Simulation summary

1. Hf2SeSTe2 (space group C2/m, no. 12): rev-vdW-DF2 energy of mixing from HfSTe and HfSeTe in the P2/m structure 2.646 meV/atom